DFT results

## hydroxylated bixbyite In2O3(111) substrate with 3.4 × 10¹⁴ bridging OH groups/cm², C atom (in C5HF6O2; bonded to O and 2 C; one of 2 alike) of reacted hexafluoroacetylacetone (enol) (split into C5HF6O2 (on In) and H (on O)), coverage 0.56 per nm²
r²SCAN ΔSCF on r²SCAN+rVV10 geometries results
remark: not checked against measurements; other products may be lower
initial-state part of the C 1s shift (relative to C bonded to O and 2 C in gaseous Hhfac, a mean over 2 such atoms): -0.85 eV